Computed values

An isolated sheet of YInSe2Cl2 was studied in GLLB-SC, where its hole eff. mass (directional harmonic avg.) equals 0.994 m_0.
Within rSCAN, an isolated sheet of MoSeTe (uniaxial ΔL/L0 = -0.75% along the in-plane direction orthogonal to a shortest lattice vector) is found to have a hole eff. mass (directional harmonic avg.) of 0.767 m_0, a strain energy per atom of 0.674 meV/atom and a σ2D (uniaxial, tensile positive) of -0.733 N/m.
Cd2TiGeO6 in R3, #146 was studied in PBEsol+U, where its hole eff. mass (directional harmonic avg.) equals 1.278 m_0.
Al2CS in R3m was studied in PBE (remark: doubtful), where its hole eff. mass (directional harmonic avg.) equals 0.482 m_0.
Within PBEsol, MgO in R-3m, #166 (+0.5% equibiaxial strain in (0001)) (remark: doubtful) is found to have a hole eff. mass (directional harmonic avg.) of 1.341 m_0.
demicheleite-(Cl) (BiSCl) (-4.5% strain along the [010] axis, no transverse cell relaxation) was studied in r2SCAN+rVV10, where its hole eff. mass (directional harmonic avg.) equals 0.613 m_0.
Na2MgSi2O6 in R-3, #148 was studied in PBE+D4 (remark: doubtful), where its hole eff. mass (directional harmonic avg.) equals 8.236 m_0.
Zr3Sn3N8 in R-3m, #166 was studied in PBEsol (remark: doubtful), where its hole eff. mass (directional harmonic avg.) equals 0.665 m_0.
Within LDA, B1 AgCl is found to have a hole eff. mass (directional harmonic avg.) of 0.577 m_0.
HfSn2SiO8 in Cmmm, #65 ((001) biaxial strain, ε∥ = +3%, ε⊥ = 0) was studied in PBE, where its hole eff. mass (directional harmonic avg.) equals 2.098 m_0, its strain energy per atom equals 23.39 meV/atom and its mean biaxial stress (tension positive) equals 9.830 GPa.
Ge3Si3N8 in Cc was studied in PBEsol, where its hole eff. mass (directional harmonic avg.) equals 1.412 m_0.
Within PBE+D3(BJ), CrBr2 in P-1 (+0.5% biaxial strain in the (001) plane) is found to have a hole eff. mass (directional harmonic avg.) of 2.226 m_0, a highest spin magnetic moment among all atomic sites of 3.387 μB, a strain energy per atom of 0.121 meV/atom and a mean biaxial stress (tension positive) of 0.286 GPa.
YLuSi2O7 in C2, #5 (under uniaxial strain of -0.8% in the [001] direction) was studied in PBE (remark: doubtful), where its hole eff. mass (directional harmonic avg.) equals 2.485 m_0.
ScNbO4 in P-4m2, #115 was studied in LDA, where its hole eff. mass (directional harmonic avg.) equals 1.238 m_0.
Within WC, cubic RbPbI3 is found to have a hole eff. mass (directional harmonic avg.) of 0.132 m_0.
Within mBJ, HgZn3S4 in P3m1 (-0.75% biaxial strain in the (0001) plane) is found to have a hole eff. mass (directional harmonic avg.) of 0.740 m_0.